{"formula": "IrMn3Ag2", "sg": "Pm", "case": "-3% biaxial strain in the (001) plane, other dimensions held", "xc": "DFT-r2SCAN", "electronic density of states near the Fermi level (within about 0.2 eV) [states/eV per atom]": 0.516, "spin polarization around the Fermi energy [%]": -25.24, "largest local magnetic moment (spin contribution) [Bohr magnetons]": 4.118, "energy difference ΔE with respect to the unstrained lattice [meV atom⁻¹]": 24.90, "mean in-plane stress σ∥ (positive = tensile) [GPa]": -9.076}
{"formula": "LaMgGa", "sg": "P6₃/mmc, #194", "xc": "DFT-PBEsol", "electronic density of states near the Fermi level (within about 0.2 eV) [states/eV per atom]": 0.878}
{"formula": "ordered In₀.₇₅Ga₀.₂₅N", "sg": "I4̄2m, #121", "xc": "DFT-HSE06", "computed band gap Eg [eV]": 0.99}
{"formula": "CuAlS2", "sg": "R3m", "xc": "PET-MAD-S 1.6 (machine-learned potential)", "formation energy from the elements [eV/atom]": -0.87}
{"formula": "Co3AgPt2Sb6", "sg": "R-3", "xc": "PET-OMat-S (machine-learned potential)", "single-crystal elastic constant C44 [GPa]": 48.04, "Poisson's ratio from the Hill-averaged bulk and shear moduli": 0.322, "vL (polycrystal) [km/s]": 4.117, "transverse sound velocity vt of the polycrystalline aggregate [km/s]": 2.110, "Debye temperature derived from elastic moduli [K]": 262.4}
{"formula": "Ba₂SrZr₂TiO₉", "sg": "P3̄m1, #164", "xc": "SevenNet-0 (machine-learned potential)", "mean atomic volume [Å^3/atom]": 14.4}
{"formula": "SrMg₃SiN₄", "sg": "Cm, #8", "xc": "DFT-r2SCAN", "⟨dNN⟩ (Si site, 4-fold coordination) [Å]": 1.820}
{"formula": "Fe₇Ni", "sg": "Pmmm, #47", "xc": "DFT (LDA)", "total magnetic moment per atom [μ_B/atom]": 2.26}
{"formula": "GaB₄AsSb₄", "sg": "Cm, #8", "xc": "PET-OMAD-S (machine-learned potential)", "mean atomic volume [Å^3/atom]": 18.6}
{"formula": "Hf3TiTa4Si4", "sg": "Amm2", "case": "-3% uniaxial strain along [010], other dimensions held", "xc": "BEEF-vdW", "electronic density of states near the Fermi level (within about 0.4 eV) [states/eV per atom]": 0.497, "energy difference ΔE with respect to the unstrained lattice [meV atom⁻¹]": 19.70, "stress along the uniaxial loading direction (positive for tension) [GPa]": -12.29}
{"formula": "Na₂VS₂F", "sg": "C2/m, #12", "xc": "MACE-MPA-0 (machine-learned potential)", "bulk modulus B [GPa]": 46}
{"formula": "MnFeCo3Ni3", "sg": "P4mm", "xc": "WC", "total magnetic moment per atom [μ_B/atom]": 1.29}